r²SCAN gives an O atom (bonded to 3 Ga; 2.63 Å from the defect) at an O vacancy holding two H (charge 0; as two H on metals; the missing O was bonded to 1 In and 2 Ga; nearest metals Ga at 1.8 Å, In at 2.1 Å, Ga at 2.5 Å, Zn at 3.3 Å and Ga at 3.4 Å) in a-In–Ga–Zn–O with cation ratio In:Ga:Zn = 2:3:1 (remark: not checked against measurements; a learned potential made the glass; with the core hole its sign may differ) an O 1s XPS binding energy shift (initial-state approximation) referenced to the mean of all O sites in the defect-free film of -0.71 eV and an initial-state contribution to the O 1s binding energy shift, referenced to the same atom with no defect present of 0.02 eV.
r²SCAN gives an O atom (bonded to 2 In and 1 Zn; 2.43 Å from the defect) at interstitial H (charge -1; as a hydroxyl; nearest metals Zn at 2.3 Å, In at 2.5 Å, In at 2.6 Å, In at 3.0 Å and Ga at 3.5 Å) in a-InGaZnO4 at a low density of 5.53 g/cm³ (remark: not checked against measurements; a learned potential made the glass; metals trap two of the electrons, and in HSE06 such forms are almost never as stable as charge +1; includes a lasting rearrangement of the glass; without the cell's charged background, about 0.2 eV higher per unit of positive charge; with the core hole its sign may differ) an O 1s XPS binding energy shift (initial-state approximation) referenced to the mean of all O sites in the defect-free film of -0.69 eV and an initial-state contribution to the O 1s binding energy shift, referenced to the same atom with no defect present of -0.62 eV.
r²SCAN gives an O atom (bonded to 1 In, 1 Ga and 1 Zn; 3.80 Å from the defect) at an O vacancy holding one H (charge +1; as H on metal; the missing O was bonded to 2 Ga and 1 Zn; nearest metals Ga at 1.7 Å, Zn at 1.9 Å, Ga at 2.1 Å, Ga at 2.9 Å and In at 3.5 Å) in a-In–Ga–Zn–O with cation ratio In:Ga:Zn = 1:3:2 (remark: not checked against measurements; a learned potential made the glass; without the cell's charged background, about 0.2 eV higher per unit of positive charge; with the core hole its sign may differ) an O 1s XPS binding energy shift (initial-state approximation) referenced to the mean of all O sites in the defect-free film of -0.19 eV and an initial-state contribution to the O 1s binding energy shift, referenced to the same atom with no defect present of -0.23 eV.
r²SCAN predicts that an O atom (bonded to 2 Ga and 1 Zn; 2.90 Å from the defect) at interstitial H (charge +1; as a hydroxyl; nearest metals Ga at 2.2 Å, Ga at 2.5 Å, Ga at 2.7 Å, In at 2.8 Å and Ga at 3.3 Å) in a-In–Ga–Zn–O with cation ratio In:Ga:Zn = 2:2:1 (remark: not checked against measurements; a learned potential made the glass; without the cell's charged background, about 0.2 eV higher per unit of positive charge; with the core hole its sign may differ) has an O 1s XPS binding energy shift (initial-state approximation) referenced to the mean of all O sites in the defect-free film of 0.27 eV and an initial-state contribution to the O 1s binding energy shift, referenced to the same atom with no defect present of 0.07 eV.
r²SCAN predicts that an O atom (bonded to 3 In; 2.04 Å from the defect) at interstitial H (charge +1; as a hydroxyl; nearest metals In at 2.5 Å, In at 2.6 Å, In at 2.9 Å, In at 3.1 Å and In at 3.3 Å) in amorphous In2O3 (remark: not checked against measurements; a learned potential made the glass; the structure isn't a minimum in HSE06; without the cell's charged background, about 0.2 eV higher per unit of positive charge; with the core hole its sign may differ) has an O 1s XPS binding energy shift (initial-state approximation) referenced to the mean of all O sites in the defect-free film of 0.30 eV and an initial-state contribution to the O 1s binding energy shift, referenced to the same atom with no defect present of 0.27 eV.
r²SCAN predicts that an O atom (bonded to 3 In; 3.55 Å from the defect) at an O vacancy (charge 0; the missing O was bonded to 2 In and 1 Ga; nearest metals In at 1.7 Å, In at 2.3 Å, Ga at 2.4 Å, Ga at 3.1 Å and Zn at 3.5 Å) in a-In–Ga–Zn–O with cation ratio In:Ga:Zn = 3:1:2 (remark: not checked against measurements; a learned potential made the glass; it may ionize in a larger cell; with the core hole its sign may differ) has an O 1s XPS binding energy shift (initial-state approximation) referenced to the mean of all O sites in the defect-free film of -0.37 eV and an initial-state contribution to the O 1s binding energy shift, referenced to the same atom with no defect present of 0.10 eV.
r²SCAN gives an O atom (bonded to 3 In and 1 Ga; 2.93 Å from the defect) at an O vacancy holding one H (charge +1; as H on metal; the missing O was bonded to 2 In and 1 Ga; nearest metals Ga at 1.8 Å, In at 2.6 Å, In at 2.6 Å, Ga at 2.9 Å and In at 3.6 Å) in a-InGaO (In:Ga = 3:1) (remark: not checked against measurements; a learned potential made the glass; without the cell's charged background, about 0.2 eV higher per unit of positive charge; with the core hole its sign may differ) an O 1s XPS binding energy shift (initial-state approximation) referenced to the mean of all O sites in the defect-free film of -0.01 eV and an initial-state contribution to the O 1s binding energy shift, referenced to the same atom with no defect present of 0.03 eV.
r²SCAN predicts that an O atom (bonded to 2 In and 2 Zn; 3.88 Å from the defect) at an O vacancy holding one H (charge +1; as H on metal; the missing O was bonded to 1 In and 2 Zn; nearest metals Zn at 1.9 Å, In at 2.1 Å, Zn at 2.4 Å, Zn at 3.0 Å and Zn at 3.0 Å) in a-In–Ga–Zn–O with cation ratio In:Ga:Zn = 1:3:6 (remark: not checked against measurements; a learned potential made the glass; without the cell's charged background, about 0.2 eV higher per unit of positive charge; with the core hole its sign may differ) has an O 1s XPS binding energy shift (initial-state approximation) referenced to the mean of all O sites in the defect-free film of -0.03 eV and an initial-state contribution to the O 1s binding energy shift, referenced to the same atom with no defect present of 0.04 eV.
r²SCAN gives an O atom (bonded to 1 In and 3 Zn; 3.24 Å from the defect) at an O vacancy (charge 0; the missing O was bonded to 1 In and 3 Zn; nearest metals Zn at 1.8 Å, Zn at 1.8 Å, Zn at 1.8 Å, In at 2.2 Å and Zn at 3.1 Å) in a-InZnO (In:Zn = 1:3) (remark: not checked against measurements; a learned potential made the glass; includes a lasting rearrangement of the glass; with the core hole its sign may differ) an O 1s XPS binding energy shift (initial-state approximation) referenced to the mean of all O sites in the defect-free film of 0.20 eV and an initial-state contribution to the O 1s binding energy shift, referenced to the same atom with no defect present of 0.13 eV.
r²SCAN gives an O atom (bonded to 3 In and 1 Ga; 2.65 Å from the defect) at an O vacancy (charge +2; the missing O was bonded to 3 In; nearest metals In at 2.4 Å, In at 2.6 Å, In at 2.9 Å, In at 2.9 Å and Zn at 3.2 Å) in amorphous In-Ga-Zn oxide (In:Ga:Zn = 10:1:1) (remark: not checked against measurements; a learned potential made the glass; without the cell's charged background, about 0.2 eV higher per unit of positive charge; with the core hole its sign may differ) an O 1s XPS binding energy shift (initial-state approximation) referenced to the mean of all O sites in the defect-free film of 1.18 eV and an initial-state contribution to the O 1s binding energy shift, referenced to the same atom with no defect present of 0.71 eV.
r²SCAN predicts that an O atom (bonded to 2 In, 1 Ga and 1 Zn; to 2 In and 1 Ga without the defect; 2.70 Å from the defect) at an O vacancy holding two H (charge 0; as two H on metals; the missing O was bonded to 1 In and 3 Zn; nearest metals Zn at 1.8 Å, In at 2.1 Å, Zn at 2.1 Å, Zn at 2.6 Å and Zn at 3.5 Å) in amorphous In-Ga-Zn oxide (In:Ga:Zn = 1:1:2) (remark: not checked against measurements; a learned potential made the glass; with the core hole its sign may differ) has an O 1s XPS binding energy shift (initial-state approximation) referenced to the mean of all O sites in the defect-free film of 0.07 eV and an initial-state contribution to the O 1s binding energy shift, referenced to the same atom with no defect present of 0.14 eV.
r²SCAN predicts that an O atom (bonded to 1 In and 2 Ga; to 2 In and 1 Ga without the defect; 3.92 Å from the defect) at an O vacancy holding one H (charge -1; as H on metal; the missing O was bonded to 3 Ga; nearest metals Ga at 2.1 Å, Ga at 2.2 Å, Ga at 2.3 Å, Ga at 3.1 Å and Ga at 3.7 Å) in a-InGaO (In:Ga = 1:5) (remark: not checked against measurements; a learned potential made the glass; metals trap two of the electrons, and in HSE06 such forms are almost never as stable as charge +1; includes a lasting rearrangement of the glass; without the cell's charged background, about 0.2 eV higher per unit of positive charge; with the core hole its sign may differ) has an O 1s XPS binding energy shift (initial-state approximation) referenced to the mean of all O sites in the defect-free film of -0.42 eV and an initial-state contribution to the O 1s binding energy shift, referenced to the same atom with no defect present of 0.28 eV.